formula  space group  system  theory  result  experimental value
tetragonal Ti₄CN₂  I4/mmm  -  r2SCAN  density of states within about 0.2 eV of the Fermi level 0.588 states/eV per atom  -
rock-salt titanium nitride  -  -  RPBE  density of states within about 0.2 eV of the Fermi level 0.442 states/eV per atom; mean Fermi velocity 6.798 10⁵ m/s; Drude plasma energy (mean over directions) 7.489 eV; resistivity times mean free path, ρλ (mean over directions) 6.142 10⁻¹⁶ Ω m²  plasma energy 7 eV
tetragonal HfZr₂N₃  I4/mmm  -  PW91  density of states within about 0.2 eV of the Fermi level 0.314 states/eV per atom  -
Hf2CO  P-3m1  on the lattice of Hf2CN  PW91  density of states within about 0.2 eV of the Fermi level 0.234 states/eV per atom; mean Fermi velocity 4.128 10⁵ m/s  -
ZrTaCu2  P-6m2  -  PBEsol  density of states within about 0.2 eV of the Fermi level 0.631 states/eV per atom; shear modulus (Hill average) 40.43 GPa; Young's modulus (Hill average) 110.5 GPa; elastic constant C11 186.2 GPa; elastic constant C12 131.5 GPa; elastic constant C13 92.67 GPa  -
trigonal TaTiMo  P3m1  -  optB88-vdW  density of states within about 0.2 eV of the Fermi level 1.165 states/eV per atom  -
alpha-diplatinum silicide  -  -  RPBE  density of states within about 0.2 eV of the Fermi level 0.256 states/eV per atom; mean Fermi velocity 10.42 10⁵ m/s  -
VP  P63/mmc  -  LDA  density of states within about 0.2 eV of the Fermi level 0.975 states/eV per atom  -